{"formula": "low-density non-crystalline InGaZnO4 (mass density 4.75 g/cm³)", "case": "O atom (bonded to 2 In and 1 Ga at 1.83 to 2.13 Å), non-defective cell, melt-quench realization 1", "xc": "HSE06 on r2SCAN geometries", "remark": "such values missed their lab check; a learned potential made the glass", "C_Q (e²qQ/h) of ¹⁷O [MHz]": 6.17}
{"formula": "amorphous phase of In-Ga-Zn-O with 2:1:2 cation stoichiometry", "case": "O atom (bonded to 3 In and 1 Zn; 3.04 Å from the defect) at interstitial H (charge -1; as a hydroxyl; nearest metals In at 2.6 Å, Zn at 2.7 Å, In at 2.7 Å, In at 2.7 Å and In at 2.8 Å)", "xc": "HSE06 on r2SCAN geometries", "remark": "such values missed their lab check; a learned potential made the glass; it may ionize in a larger cell; metals trap two of the electrons, and in HSE06 such forms are almost never as stable as charge +1; includes a lasting rearrangement of the glass", "C_Q (e²qQ/h) of ¹⁷O [MHz]": 0.77}
{"formula": "amorphous phase of In-Ga-Zn-O with 1:3:6 cation stoichiometry", "case": "O atom (bonded to 4 Zn; 2.87 Å from the defect) at interstitial H (charge +1; as a hydroxyl; nearest metals Zn at 2.4 Å, Zn at 2.5 Å, Zn at 2.6 Å, Zn at 2.8 Å and Zn at 2.9 Å)", "xc": "HSE06 on r2SCAN geometries", "remark": "such values missed their lab check; a learned potential made the glass; includes a lasting rearrangement of the glass", "C_Q (e²qQ/h) of ¹⁷O [MHz]": 1.69}
{"formula": "amorphous phase of In-Ga-Zn-O with 3:1:2 cation stoichiometry", "case": "O atom (bonded to 2 In and 1 Ga; 3.10 Å from the defect) at an O vacancy (charge 0; the missing O was bonded to 2 In and 1 Ga; nearest metals Ga at 1.5 Å, In at 1.8 Å, In at 2.5 Å, Ga at 3.4 Å and Zn at 3.5 Å)", "xc": "HSE06 on r2SCAN geometries", "remark": "such values missed their lab check; a learned potential made the glass", "C_Q (e²qQ/h) of ¹⁷O [MHz]": 5.27}
{"formula": "amorphous phase of In-Ga-Zn-O with 2:1:1 cation stoichiometry", "case": "O atom (bonded to 3 Ga at 1.87 to 1.93 Å), non-defective cell, melt-quench realization 3", "xc": "r2SCAN with semicore states", "remark": "such values missed their lab check; a learned potential made the glass", "C_Q (e²qQ/h) of ¹⁷O [MHz]": 4.25}
{"formula": "amorphous InGaO_x (In/Ga = 1/1)", "case": "O atom (bonded to 1 In and 2 Ga; to 2 In and 2 Ga without the defect; 3.22 Å from the defect) at an O vacancy (charge 0; the missing O was bonded to 1 In and 2 Ga; nearest metals Ga at 1.6 Å, In at 2.2 Å, Ga at 3.1 Å, Ga at 3.7 Å and In at 3.8 Å)", "xc": "DFT-r2SCAN", "remark": "such values missed their lab check; a learned potential made the glass", "C_Q (e²qQ/h) of ¹⁷O [MHz]": 4.37, "asymmetry parameter η of the electric field gradient tensor": 0.68}
{"formula": "amorphous phase of In-Ga-Zn-O with 2:3:1 cation stoichiometry", "case": "O atom (bonded to 2 In and 2 Ga; 3.99 Å from the defect) at interstitial H (charge -1; as H on metal; nearest metals Ga at 1.8 Å, In at 2.0 Å, Ga at 2.8 Å, Ga at 3.0 Å and Ga at 3.2 Å)", "xc": "DFT-r2SCAN", "remark": "such values missed their lab check; a learned potential made the glass; usually not the lowest form at this charge", "C_Q (e²qQ/h) of ¹⁷O [MHz]": 2.26, "asymmetry parameter η of the electric field gradient tensor": 0.75}
{"formula": "amorphous InZnO_x (In/Zn = 1/3)", "case": "O atom (bonded to 1 In and 3 Zn; 2.70 Å from the defect) at interstitial H (charge +1; as a hydroxyl; nearest metals Zn at 2.3 Å, In at 2.5 Å, Zn at 2.7 Å, Zn at 2.7 Å and Zn at 2.8 Å)", "xc": "DFT-r2SCAN", "remark": "such values missed their lab check; a learned potential made the glass; includes a lasting rearrangement of the glass", "C_Q (e²qQ/h) of ¹⁷O [MHz]": -0.98, "asymmetry parameter η of the electric field gradient tensor": 0.40}